| Crystal | Space group | Case | Method | Surface energy [J/m^2] |
|---|---|---|---|---|
| NbWS4 | Pmmn, #59 | (010) surface | r2SCAN+rVV10 | 0.20 |